Simulation summary

Zr<sub>3</sub>Pd<sub>3</sub>Zn<sub>2</sub> (space group P6<sub>3</sub>/mcm) by r²SCAN -> Zr 4d partial density of states at the Fermi level per eV per Zr atom 1.47, Pd 4d partial density of states at the Fermi level per eV per Pd atom 0.24, Zn 3d partial density of states at the Fermi level per eV per Zn atom 0.010